First-principles data

1. Ge2PBr (space group #31), ultrathin sheet, 1 layer: HSE06@PBE calculated band gap 1.73 eV